DFT results

V2NbMoTe8 in #25, Sn incorporated on the vanadium sublattice (Sn_V) (site 1 of 2), 1 out of 4 / r2SCAN+rVV10 (remark: doubtful) / net spin moment of the cell 5.17 μB
V2CdBr6, Hf incorporated on the vanadium sublattice (Hf_V) in a sheet, 1 out of 10 / vdW-DF-cx (remark: doubtful) / net spin moment of the cell 25 μB / largest spin moment on one atom 2.788 μB
NiTa2O6 in #136, Mo incorporated on the Ni sublattice (MoNi), 1 out of 4 / DFT (PBEsol) / net spin moment of the cell 7.997 μB / largest spin moment on one atom 1.651 μB
α-NiMoO4, Re incorporated on the Mo sublattice (ReMo) (site 2 of 2), 1 out of 4 / LDA+U / net spin moment of the cell 7 μB / largest spin moment on one atom 1.668 μB
Li4UO5 in #87, P incorporated on the O sublattice (PO) (next to 5 Li and 1 U), 1 out of 20 / r2SCANh / net spin moment of the cell 1 μB / largest spin moment on one atom 0.364 μB
Ca2MnI6, Ag incorporated on the Mn sublattice (AgMn) in a sheet, 1 out of 4 / DFT-LDA (remark: doubtful: the moment doesn't fit the electron count, so bands are partly filled on this k-mesh) / net spin moment of the cell 15.83 μB / largest spin moment on one atom 4.745 μB
M-type GdTaO4, F incorporated on the O sublattice (FO) (4-fold site), 1 out of 16 / r2SCAN meta-GGA / net spin moment of the cell 27 μB / largest spin moment on one atom 6.724 μB
cubic La2O3 in Ia-3, neutral La vacancy (site 1 of 2), 40-atom cell / WC / net spin moment of the cell 3 μB / largest spin moment on one atom 0.514 μB
Mg2Cd3STe4 in #8, Cu incorporated on the Cd sublattice (CuCd) (site 1 of 3), 1 out of 9 / DD-PBE0 (remark: doubtful) / net spin moment of the cell 1 μB
Y3RuO6 in R-3, neutral Cu interstitial, 40-atom cell / DFT (PBEsol) / net spin moment of the cell 3 μB / largest spin moment on one atom 0.936 μB
Cd7Se3Te4 in #160, As incorporated on the Te sublattice (AsTe) (site 1 of 4), 1 out of 12 / r2SCAN meta-GGA (remark: doubtful) / net spin moment of the cell 0.486 μB / largest spin moment on one atom 0.082 μB
Cs2TiF6 in #225, Sb incorporated on the Ti sublattice (SbTi), 1 out of 4 / DFT-LDA / net spin moment of the cell 1 μB / largest spin moment on one atom 0.573 μB